Computed values

| crystal | space group | case | method | remark | result |
|---|---|---|---|---|---|
| ferroelectric orthorhombic hafnium dioxide | - | Ti-Zr pair (Ti_Hf–Zr_Hf), charge -2, spin 1, about C1 symmetry, nucleus: Hf with 7 O at 2.06 to 2.22 Å, 3.45 Å from the atom with the most spin | r²SCAN on HSE06 geometries | hardly checked against measurements for such a metal; the electron may be partly the host's own; the isotropic part lacks core polarization | ¹⁷⁷Hf isotropic hyperfine parameter a_iso 3.47 MHz; ¹⁷⁷Hf anisotropic hyperfine parameter b (A∥ = a + 2b) -0.17 MHz |
| RP-structured Sr4Zr3O10 | - | (001) film at 0% biaxial strain, space group P21/c | r²SCAN+rVV10 | not checked against measurements; the Ruddlesden-Popper cell can't hold tilts that may lower it | fractional contribution of oxygen to the valence band edge 0.96; Zr character of the CBM 0.85; Sr character of the CBM 0.09; O character of the CBM 0.05 |
| Si–O bond scission in aqueous Si(OSiH3)2Cl-OSiH3, a molecular model of SiO2, by H2O with the aid of H3PO4 | - | 3 further explicit waters, etchant at 1 mol/L, associative path | PBE0-D3(BJ)/SMD//B3LYP-D4 | this method missed its lab check; a structure keeps a stray imaginary mode | effective activation Gibbs energy at 25 °C (maximum rise above the lowest preceding minimum, reactants included) 65.9 kJ/mol; log₁₀(k_TST/s⁻¹) per bond (25 °C, [etchant] = 1 M) 1.2 |
| Ti2AlN | P63/mmc | MAX-phase structure, in shear on (0001) along [2-1-10], other stresses relaxed | r2SCAN | - | ΔV/V0 at shear strain γ = 1.4% 0.0 %; ΔV/V0 at shear strain γ = 3.5% 0.1 %; ΔV/V0 at shear strain γ = 7% 0.4 %; ΔV/V0 at shear strain γ = 10.5% 0.8 %; ΔV/V0 at shear strain γ = 12.2% 1.1 %; ΔV/V0 at shear strain γ = 14% 1.4 % |
| amorphous In-Zn-O with In:Zn = 1:2 | - | O atom (bonded to 2 In and 3 Zn; to 1 In and 3 Zn without the defect; 3.62 Å from the defect) at an O vacancy holding two H (charge +2; as one H on metal and a hydroxyl; the missing O was bonded to 2 In and 2 Zn; nearest metals Zn at 1.9 Å, In at 2.4 Å, Zn at 2.7 Å, In at 2.7 Å and Zn at 3.1 Å) | r2SCAN | such values missed their lab check; a learned potential made the glass | electric quadrupole coupling constant C_Q of the O-17 nucleus 3.45 MHz; asymmetry parameter η of the electric field gradient tensor 0.61 |
| CH2CN(a) → CH2(a) + CN(a), HfN(100), Hf/N termination | - | - | harmonic transition-state theory on rev-vdW-DF2 | this method missed its lab check on barriers | decadic logarithm of the forward rate coefficient in s⁻¹ at 200 °C -3.4; decadic logarithm of the forward rate coefficient in s⁻¹ at 300 °C -0.6; decadic logarithm of the forward rate coefficient in s⁻¹ at 400 °C 1.4; log10 of the backward rate constant in site⁻¹ s⁻¹ at 300 °C and unit coverages 5.4 |
| α-cristobalite SiO2(101) with 4.9 single silanols per nm² | - | reaction Ge-O-H* + GaMe3 → Ge-O-GaMe2* + CH4 (next cycle's ligand exchange; following O-H* + GeCl4 → O-GeCl3* + HCl and then O-GeCl3* + H2O → O-GeCl2(OH)* + HCl and then O-GeCl2(OH)* + H2O → O-GeCl(OH)2* + HCl and then O-GeCl(OH)2* + H2O → O-Ge(OH)3* + HCl; the grafted Ge is bonded to one O of the surface), 1.63 nm² cell | r²SCAN+rVV10 | - | saddle-point distance R(H···C) of the bond formed in the reaction 1.44 Å; saddle-point distance R(Ga···O) of the bond formed in the reaction 2.09 Å; saddle-point distance R(O···H) of the bond broken in the reaction 1.22 Å; saddle-point distance R(Ga···C) of the bond broken in the reaction 2.15 Å; lower bound for the imaginary frequency ν‡ at the saddle point 1166 cm-1 |
| deposition of solid W from gaseous WCl6 and HCHO by WCl6 + 3 HCHO → W + 3 CO + 6 HCl, with all other species gaseous | - | - | ωB97M(2) with measured sublimation enthalpies | the same calculation in ωB97M-V missed its lab check | ΔH_rxn(298 K) 0.25 eV |
| the aqueous reaction H3PO4 + Si(SiH3)3(NHSiH3) → SiH3(NH2) + Si(SiH3)3(OP(O)(OH)2) | - | undissociated molecules at 1 mol/L in pure water, no explicit solvent | ωB97M-V/C-PCM//B3LYP-D4 | checked against only a few measurements | ΔG_rxn at 25 °C -29.1 kJ/mol |
| amorphous Ga-Zn oxide (Ga:Zn = 1:1) | - | Ga atom (bonded to 4 O; 2.98 Å from the defect) at interstitial H (charge -1; as H on metal; nearest metals Zn at 1.6 Å, Ga at 1.8 Å, Zn at 2.4 Å, Ga at 3.0 Å and Zn at 3.1 Å) | r2SCAN | such values missed their lab check; a learned potential made the glass; usually not the lowest form at this charge | ⁷¹Ga QCC (C_Q) 13.2 MHz; asymmetry parameter η of the electric field gradient tensor 0.69 |
| decomposition of surface-bound CH3CH2OH to surface-bound CH3CH2O and H on Mo(110) with 2.9 coadsorbed (CH3)3CN per nm² | - | 1.75 nm² cell | RPBE//rev-vdW-DF2 | any barrier to entering the layer is left out | Ea,app (from the gas-phase reactant) 1.13 eV |
| diamond(110) with H covering the rest of the surface | - | reaction CH3* → CH2* + H* (decomposition of an adsorbed fragment; the group's H moves to a surface C atom that is bonded to its site) at two bonded surface atoms (C-CH3 and bare C), 1.07 nm² cell | HSE06-D3(BJ)//r²SCAN+rVV10 | its k-points omit Γ, so the gap may be too wide | calculated energy gap of the unreacted thin slab including surface states 3.06 eV; vacuum-referenced highest occupied level of the unreacted slab -3.99 eV; pre-reaction slab LUMO (vs. vacuum) -0.93 eV; calculated thin-slab band gap including surface states at the transition state 2.65 eV; calculated final-state thin-slab band gap (products adsorbed, surface states included) 3.16 eV |
| formation of Al(CH3)2* and H* from AlH(CH3)2* on the Al/Ir-terminated IrAl(110) slab with Cl preadsorbed at an areal density of 7.8 nm⁻² | - | 1.02 nm² cell | harmonic transition-state theory on rev-vdW-DF2 | this method missed its lab check on clean surfaces' barriers; an adsorbed state may be short-lived; it may split as it lands; the saddle has no imaginary mode on a rigid slab; the layer rearranges into a higher form than its reference, and a lower one may exist; the saddle is mainly another motion than the bond's breaking | decadic logarithm of the forward rate coefficient in s⁻¹ at 200 °C 12.0; decadic logarithm of the forward rate coefficient in s⁻¹ at 300 °C 12.1; decadic logarithm of the forward rate coefficient in s⁻¹ at 400 °C 12.1 |
| reaction [Cd(C2O4)(H2O)4] + C2O4²⁻ ⇌ [Cd(C2O4)2(H2O)2]²⁻ + 2 H2O in aqueous solution | - | ligand, in any protonation state: oxalate | LC-ωPBE-D3(BJ)/SMD//B3LYP-D4 with no outer waters | the same calculation in ωB97M-V/SMD missed its lab check; the method's mean absolute error on like measurements is 10.4 log units | log K for binding at 25 °C 9.6 |
| amorphous In-Ga-Zn-O (In:Ga:Zn = 1:1:4) | - | Ga atom (bonded to 4 O at 1.82 to 1.88 Å), defect-free, quenched sample 5 | r²SCAN with semicore states | such values missed their lab check; a learned potential made the glass | ⁷¹Ga QCC (C_Q) 11.2 MHz |
| amorphous Ga-Zn oxide (Ga:Zn = 5:1) | - | Zn atom (with a share of the trapped electrons; neighbours O at 1.96, 2.00 and 2.09 Å; nearest metal Ga at 2.45 Å; 3.05 Å from the defect) at interstitial H (charge -1; as a hydroxyl; nearest metals Ga at 2.3 Å, Ga at 2.6 Å, Ga at 2.7 Å, Zn at 3.0 Å and Ga at 3.2 Å) | LAK ΔSCF on r²SCAN geometries | not checked against measurements; a learned potential made the glass; metals trap two of the electrons; includes a lasting rearrangement of the glass; without the cell's charged background, about 0.2 eV higher per unit of positive charge | Zn 2p core-level binding energy shift relative to the Zn average in the defect-free film -0.02 eV |
| near-interfacial nitrogen vacancy in the Si2N2O/Si(001) system | - | 0.4 Å into the amorphous Si2N2O from interface 1, at a site bonded to 3 Si | HSE06 | one site in one model; shallow levels aren't counted | equilibrium charge state for any Fermi level position in the Si gap 1 e |
| N-terminated ε-TaN(10-11) with Sb in place of one N atom 0.8 Å below the surface | - | Sb relaxes off the site | RPBE on rescaled rev-vdW-DF2 geometries | the same calculation in rev-vdW-DF2 missed its lab check on pure metals | E_f(Sb_N), Sb reference SbH3(g) − 3/2 H2, removed N to NH3(g) − 3/2 H2 -0.53 eV; segregation energy relative to the equivalent site 4.8 Å below the surface (negative if this site is favored) -8.63 eV |
| Si0.25Ge0.75(001)-2×1 (clean) | - | band of the antisymmetric C-H stretch of CH3 bonded to Si (2 modes per cell) at the reacting site after the step SiH3CH3(g) → SiH2CH3* + H* (at the two atoms of one dimer (bare Si and bare Si)), 2.5 nm² cell | PBEsol | the product may have lower forms | intensity-weighted band centre (harmonic) 3040 cm-1 |
| Nb segregant at the Σ11 (113)[1-10] STGB in fcc Ir | - | one solute atom per 0.86 nm² | RPBE | the same calculation in r2SCAN missed its lab check | segregation energy at the most stable site, relative to a substitutional site in bulk Ir (negative = favorable segregation) -0.09 eV |
| Zn and Hf co-doped wurtzite AlN (16.7% and 16.7% of cation sites, respectively) | - | (0001) film at -3% biaxial strain, one quasi-random Al32Zn8Hf8N48 cell, uniform polarization reversal through the layered hexagonal structure | PBEsol | not checked against measurements | polarisation switching barrier 488.7 meV per formula unit; total energy change on polarization reversal with the dopant configuration frozen -7.6 meV per formula unit; ½ΔP on switching, c-axis component 137.0 μC/cm² |
| hexagonal WC (tungsten monocarbide) | P-6m2, no. 187 | substitutional Ir impurity at the W site, rich limits set by the pure elements or spontaneous vacancies, ignoring other compounds | PBEsol on r²SCAN geometries | not checked against measurements | defect formation energy of dissolved Ir, W-rich chemical potentials, bulk Ir reference 1.90 eV; defect formation energy of dissolved Ir, C-rich chemical potentials, bulk Ir reference 1.41 eV |
| an O vacancy holding one H in amorphous In-Sn-Zn oxide (In:Sn:Zn = 4:1:1) | - | mean over sites | HISS + transition-state theory with r²SCAN prefactors | a learned potential made the glass; not checked against measurements; in r2SCAN it would probably ionise first at some sites | log10 of the hop rate (s⁻¹) for the lowest-barrier jump of metal-bound H to form a hydroxyl, charge state +1, 100 °C -1.5; log10 of the hop rate (s⁻¹) for the lowest-barrier jump of metal-bound H to form a hydroxyl, charge state +1, 250 °C 2.7; log10 of the hop rate (s⁻¹) for the lowest-barrier jump of metal-bound H to form a hydroxyl, charge state +1, 400 °C 5.1 |
| the reaction Zr(CH3NCH2)* → Zr* + CH3NCH2* on Al-terminated D023-ZrAl3(110) | - | - | rev-vdW-DF2 | - | d(Zr–N) at the transition state for the bond being cleaved 3.55 Å; imaginary frequency of the transition state (magnitude, rigid slab) 65 cm-1; Q_ads^TS (Bader, net) -0.80 e; ZPE difference between transition state and initial state -0.01 eV |